First-principles data

[mBJ] cubic perovskite potassium metaniobate, +3% biaxial strain in the (001) plane, other dimensions held: calculated band gap = 2.0 eV
[GGA-PBEsol] rhombohedral Zr2NO (R-3m), at 7.5 GPa: calculated band gap = 0.0 eV
[r²SCAN] cubic Sr2AlBiO6 (Fm-3m): calculated band gap = 0.8 eV
[PBE0@PBE] CsRbBi2F8 (P2/m), +1% biaxial strain in the (010) plane (remark: doubtful: the k-points may have missed a band edge, or a crossing of bands): calculated band gap = 6.8 eV
[HSE06@PBE] orthorhombic InAlPAs (Pmm2), at 1 GPa: calculated band gap = 1.7 eV
[DFT-LDA] tetragonal ScInN2 (P4/mmm): calculated band gap = 0.3 eV
[HSE06@PBE] tetragonal calcium lanthanum sulphide (I-42d), -2% biaxial strain in the (001) plane: calculated band gap = 3.0 eV; vs observed: unstrained CaLa2S4 (Th3P4 type, I-43d): band gap = 2.7 eV (powder)
[WC] monoclinic Ni3Sn2Bi2 (C2/m), +4.5% biaxial strain in the (001) plane: calculated band gap = 0.0 eV
[LAK] rhombohedral Lu2Y (R-3m): calculated band gap = 0.0 eV
[GGA-PBEsol] monoclinic Sn2GeSi5 (Cm), +2.4% uniaxial strain along [001]: calculated band gap = 0.0 eV
[GW (G₀W₀@PBE)] cubic barium metastannate (Pm-3m): calculated band gap = 1.5 eV; vs observed: band gap = 3.1 eV (perovskite)
[MS2] tetragonal CaCdF4 (P4/mmm), +0.8% biaxial strain in the (100) plane: calculated band gap = 4.3 eV
[GGA-PBE] cubic MgAg2Sc (Fm-3m): calculated band gap = 0.0 eV
[GGA-PBE] Ni4AlAs3 (P-3m1), P-3m1 order with 12% unlike pairs: calculated band gap = 0.0 eV
[LDA (VWN)] tetragonal tantalum digermanide (I4/mmm), +3% uniaxial strain along [100], other dimensions held: calculated band gap = 0.0 eV; vs observed: unstrained TaGe2 (phase not stated): band gap = 0 eV (metallic, no gap)
[HSE] orthorhombic titanium orthosilicate (Cmmm), +2.4% uniaxial strain along [100], other dimensions held: calculated band gap = 2.7 eV